Ba1 In1 Ni2 Sn1 (space group P4/nmm) was studied in r2SCAN, where its absorption cross section per particle volume (C_abs/V) for a small sphere immersed in water, 400 to 700 nm equals 27 μm²/μm³ and its absorption cross section per particle volume (C_abs/V) for a small sphere immersed in water, 700 to 1350 nm equals 6.5 μm²/μm³.
Within r2SCAN, Ag1 Fe1 Pd2 (space group R3m) is found to have an absorption cross section per particle volume (C_abs/V) for a small sphere immersed in water, 400 to 700 nm of 18 μm²/μm³ and an absorption cross section per particle volume (C_abs/V) for a small sphere immersed in water, 700 to 1350 nm of 5.2 μm²/μm³.
Within r2SCAN, Ni8 Sc1 Y3 (space group R3m) is found to have an absorption cross section per particle volume (C_abs/V) for a small sphere immersed in water, 400 to 700 nm of 16 μm²/μm³ and an absorption cross section per particle volume (C_abs/V) for a small sphere immersed in water, 700 to 1350 nm of 3.9 μm²/μm³.
Within r2SCAN, Au1 Ni2 Sc1 (space group P4/mmm) is found to have an absorption cross section per particle volume (C_abs/V) for a small sphere immersed in water, 400 to 700 nm of 10 μm²/μm³ and an absorption cross section per particle volume (C_abs/V) for a small sphere immersed in water, 700 to 1350 nm of 1.8 μm²/μm³.
Cu2 Pd9 Sn1 (space group P4/mmm) was studied in r2SCAN, where its absorption cross section per particle volume (C_abs/V) for a small sphere immersed in water, 400 to 700 nm equals 18 μm²/μm³ and its absorption cross section per particle volume (C_abs/V) for a small sphere immersed in water, 700 to 1350 nm equals 3.8 μm²/μm³.
Within r2SCAN, Ga2 Sr1 (space group P6/mmm) is found to have an absorption cross section per particle volume (C_abs/V) for a small sphere immersed in water, 400 to 700 nm of 16 μm²/μm³ and an absorption cross section per particle volume (C_abs/V) for a small sphere immersed in water, 700 to 1350 nm of 4.8 μm²/μm³.
Au5Zn (space group P4/mmm) was studied in r2SCAN, where its absorption cross section per particle volume (C_abs/V) for a small sphere immersed in water, 400 to 700 nm equals 30 μm²/μm³ and its absorption cross section per particle volume (C_abs/V) for a small sphere immersed in water, 700 to 1350 nm equals 0.94 μm²/μm³.
C3 O1 S3 Sc8 (space group R-3m) was studied in r2SCAN, where its absorption cross section per particle volume (C_abs/V) for a small sphere immersed in water, 400 to 700 nm equals 14 μm²/μm³ and its absorption cross section per particle volume (C_abs/V) for a small sphere immersed in water, 700 to 1350 nm equals 12 μm²/μm³.
Hf3 Ir12 V1 (space group P4/mmm) was studied in r2SCAN, where its absorption cross section per particle volume (C_abs/V) for a small sphere immersed in water, 400 to 700 nm equals 10 μm²/μm³ and its absorption cross section per particle volume (C_abs/V) for a small sphere immersed in water, 700 to 1350 nm equals 4.0 μm²/μm³.
CaPt3Si2 (space group C2/m) was studied in r2SCAN, where its absorption cross section per particle volume (C_abs/V) for a small sphere immersed in water, 400 to 700 nm equals 20 μm²/μm³ and its absorption cross section per particle volume (C_abs/V) for a small sphere immersed in water, 700 to 1350 nm equals 5.1 μm²/μm³.
Within r2SCAN, ThNiAl (space group P-62m) is found to have an absorption cross section per particle volume (C_abs/V) for a small sphere immersed in water, 400 to 700 nm of 13 μm²/μm³ and an absorption cross section per particle volume (C_abs/V) for a small sphere immersed in water, 700 to 1350 nm of 3.7 μm²/μm³.
Within r²SCAN+rVV10, Br3 Ce3 Ga1 (space group Pm-3m) is found to have an absorption cross section per particle volume (C_abs/V) for a small sphere immersed in water, 400 to 700 nm of 30 μm²/μm³ and an absorption cross section per particle volume (C_abs/V) for a small sphere immersed in water, 700 to 1350 nm of 9.6 μm²/μm³.
Al1 Ca2 Li1 (space group Fm-3m) was studied in r2SCAN, where its absorption cross section per particle volume (C_abs/V) for a small sphere immersed in water, 400 to 700 nm equals 25 μm²/μm³ and its absorption cross section per particle volume (C_abs/V) for a small sphere immersed in water, 700 to 1350 nm equals 11 μm²/μm³.
Within r2SCAN, Cu5 Ga2 Zn2 (space group C2/m) is found to have an absorption cross section per particle volume (C_abs/V) for a small sphere immersed in water, 400 to 700 nm of 19 μm²/μm³ and an absorption cross section per particle volume (C_abs/V) for a small sphere immersed in water, 700 to 1350 nm of 2.3 μm²/μm³.
Within r2SCAN, Y2GaSn (space group Amm2) is found to have an absorption cross section per particle volume (C_abs/V) for a small sphere immersed in water, 400 to 700 nm of 15 μm²/μm³ and an absorption cross section per particle volume (C_abs/V) for a small sphere immersed in water, 700 to 1350 nm of 7.7 μm²/μm³.
Within r2SCAN, Hf1 In4 Mg2 (space group Cmmm) is found to have an absorption cross section per particle volume (C_abs/V) for a small sphere immersed in water, 400 to 700 nm of 14 μm²/μm³ and an absorption cross section per particle volume (C_abs/V) for a small sphere immersed in water, 700 to 1350 nm of 4.2 μm²/μm³.